Simulation summary

TlAgI2 [I4/mcm], (100) facet, 12.3-Å-thick slab by r²SCAN+SOC => calculated band gap Eg 1.45 eV